DFT results

crystal; space group; functional; average Ag-site bond length (13 nearest neighbors) [Å]
AlAu₂Ag; Cm, no. 8; r2SCAN; 2.951